Calculations on Sc₂Sn₃Bi in I4₁/amd with r²SCAN yield a DOS at EF of 0.40 per eV per atom.

Calculations on ordered HfIn₀.₈Al₀.₂ in P4/mmm with r²SCAN yield a free-carrier plasma frequency of 4.78 eV, a Fermi-surface rms average of vF of 5.80 ×10⁵ m/s, a ρ·λ of 13.1 ×10⁻¹⁶ Ω m², a lowest free-carrier plasma energy of 2.58 eV, a largest principal value of ωp of 5.56 eV and an electrical resistivity times electron mean free path (ρ·λ) for transport along the best axis of 9.61 ×10⁻¹⁶ Ω m².

With r²SCAN, we obtain for BiMnIn₂S₆ in P1̄ a main component Vzz of the EFG tensor at Bi of 11.4 ×10²¹ V/m², a bismuth electric field gradient (EFG) asymmetry parameter of 0.46, an absolute value of the nuclear quadrupole coupling constant of bismuth of 117 MHz, a frequency of the uppermost Bi NQR line of 19.1 MHz, a main component Vzz of the EFG tensor at Mn of -1.21 ×10²¹ V/m² and a manganese electric field gradient (EFG) asymmetry parameter of 0.43.

With r2SCAN+rVV10, we obtain for C₁₄H₂₈Al₄B₂Br₁₄N₄ in P1̄ an effective mass of holes at 17° to the c-axis of 12 mₑ, a hole mass mh at 20 degrees from [11̄0] of 17 mₑ and a hole mass mh at 14 degrees from [110] of 25 mₑ.

Calculations on YbHg in Pm3̄m with r²SCAN yield a reflectance at a wavelength of 450 nm of 58 %, a reflectance at a wavelength of 550 nm of 54 %, a reflectance at a wavelength of 633 nm of 61 % and a reflectance at a wavelength of 650 nm of 62 %.

Calculations on Rb₃Np₃ZrSe₈ in R3̄m with r2SCAN+rVV10 yield a Np-projected spin moment magnitude from a calculation with spin-orbit coupling of 3.55 μ_B and a total spin magnetic moment with spin-orbit coupling of 11.61 μB per formula unit.

Calculations on K₂Ag₂Au in Immm with r²SCAN yield a mean net atomic charge of K from Bader analysis of 0.73 e, a mean net atomic charge of Ag from Bader analysis of -0.35 e and a mean net atomic charge of Au from Bader analysis of -0.77 e.

With r2SCAN+U shifted to the HSE06 gap, we obtain for Li₃Cr₃GeO₈ in R3̄m a photon energy hν at the 1 per micron onset of direct absorption of 5.26 eV, a calculated onset energy in excess of the band gap Eg of 0.27 eV, a photon energy hν at the 10 per micron onset of direct absorption of 5.58 eV, a direct optical absorption coefficient α at λ = 589 nm of 0.00 per μm and a η_max of an ideal 0.5 μm thick solar cell (direct transitions only) of 0.0 %.

Calculations on Y₂Co₂SnSiC in Cm with r²SCAN yield a modulus of rigidity of 62.8 GPa, a Young's modulus of 158 GPa, a transverse contraction ratio of 0.26, a density ρ of 6.37 g/cm³, a B of 111 GPa and an AU of 0.55.

With r2SCAN+U, we obtain for Ca5Mn4O9 in Cm a stiffness matrix element C11 of 228 GPa, a stiffness matrix element C12 of 88.3 GPa, a stiffness matrix element C13 of 74.8 GPa, a stiffness matrix element C22 of 226 GPa, a stiffness matrix element C23 of 82.5 GPa and a stiffness matrix element C33 of 238 GPa.

Calculations on Ba₃Au₄Bi₄ in Immm with r2SCAN+rVV10 yield a free-carrier plasma frequency of 2.07 eV, a Fermi-surface rms average of vF of 4.92 ×10⁵ m/s, a ρ·λ of 60.1 ×10⁻¹⁶ Ω m², a lowest free-carrier plasma energy of 1.26 eV, a largest principal value of ωp of 2.49 eV and an electrical resistivity times electron mean free path (ρ·λ) for transport along the best axis of 42.3 ×10⁻¹⁶ Ω m².

Calculations on TiSnSe₂ in R3̄m with r²SCAN yield a free-carrier plasma frequency of 4.05 eV, a Fermi-surface rms average of vF of 5.67 ×10⁵ m/s, a ρ·λ of 20.8 ×10⁻¹⁶ Ω m², a lowest free-carrier plasma energy of 1.70 eV, a largest principal value of ωp of 4.81 eV and an electrical resistivity times electron mean free path (ρ·λ) for transport along the best axis of 15.6 ×10⁻¹⁶ Ω m².

With r²SCAN, we obtain for ordered Ba₀.₅Ca₀.₅AuGa in P3̄m1 an average QTAIM atomic volume of Ba of 28.8 Å³, an average QTAIM atomic volume of Ca of 12.9 Å³, an average QTAIM atomic volume of Au of 31.5 Å³ and an average QTAIM atomic volume of Ga of 21.9 Å³.

Calculations on Rb₂Tl₃InBr₆ in C2/m with r2SCAN+rVV10 yield a shortest In–Br distance of 3.29 Å, a shortest Tl–Br distance of 3.30 Å and a shortest Rb–Br distance of 3.36 Å.

Calculations on Ti₂CuZn₅ in I4/mmm with r²SCAN yield an ε2 at 3 eV excluding the intraband (Drude) term of 16 and an ε2 at 5 eV excluding the intraband (Drude) term of 12.

Calculations on MgPd₃Au₂ in P6̄2m with r²SCAN yield a V/N of 16 Å³/atom.